rock salt scandium nitride; r2SCAN; calculated electronic band gap 0.36 eV; vs experiment: band gap 0.9 eV
Ga3Al3AsP5 in P1, No. 1, [100]–[001] shear strain: +4.5%; PBE; calculated electronic band gap 1.20 eV
BaSrZrTiO6 in Pmm2, No. 25, -0.8% uniaxial deformation along [001]; LAK; hole effective mass mh* harmonically averaged over directions 1.383 mₑ
In4TeSeS2 in P3m1, No. 156; PET-MAD-S 1.6+D3(BJ) (machine-learned potential); elastic constant C44 9.37 GPa; polycrystalline Poisson's ratio ν (Hill average) 0.278
CsLaVO4 in P4/nmm, No. 129; PBE+U; a 4.018 Å; lattice constant c 14.26 Å
ordered CoSi0.25Ge0.75 in R3, No. 146; PBEsol; average volume per atom 11.6 A^3/atom
LiW2O4 in Fd-3m, No. 227, at a pressure of 3 GPa; PBEsol; a 8.258 Å; ρ_calc 10.35 g/cc; mean nearest-neighbor separation 1.855 Å
monoclinic Cr3Se4 in C2/m, No. 12; PBE; total magnetic moment per atom 1.42 Bohr magnetons per atom